Crystal  Symmetry  System  Theory  Remark  Total magnetic moment per atom [μ_B/atom]  observed
L12 Fe₃Ge (111)  -  film 8.3 angstroms in thickness  revPBE  -  1.67  -
fcc Ni  -  -  vdW-DF-cx  -  0.63  saturation moment per atom 0.6 μB (bulk value)
Co  Fm-3m  (110) surface, 9.8 Å film  PBEsol  -  1.67  -
Cs₂MnH₅F  I4mm, tetragonal  -  PBEsol  -  0.33  -
CoFe (010)  Cmme, orthorhombic  film 5.9 angstroms in thickness  PBE  -  2.20  -
NiAs-type CrSb (112̄0)  P6₃/mmc, hexagonal  film 6.0 angstroms in thickness  PBE  -  1.53  -
SrPbNiWO₆  F4̄3m, cubic  -  HSE06  -  0.20  -
CoPt  -  (001) film, about 9 Å thick ({311} on the underlying cubic axes), with Pd for the outermost Pt  LDA  -  1.10  -
CoNi (112̄0)  P6̄m2, hexagonal  film 7.3 angstroms in thickness  PBEsol  -  1.24  -
AgCoAlO3  Imm2  -  PBE  not the ground state  0.50  -
LaEuP₂O₈  I4̄m2, tetragonal  -  PBEsol  -  0.50  -
MnPtSb  F4̄3m, cubic  -  BLYP  -  1.34  saturation moment per atom 1.33 μB (C1_b half-Heusler)
V₃Mn₃Sn₂  P6̄m2, hexagonal  -  PBE  -  0.44  -
Fe₂CoNi (110)  P4/mmm, tetragonal  film 6.8 angstroms in thickness  PBE  -  1.86  -
TiVO₄  Cm, monoclinic  -  r²SCAN+rVV10  -  0.17  -
RhCo (101̄0)  P6₃/mmc, hexagonal  film 6.8 angstroms in thickness  PBEsol  -  1.17  -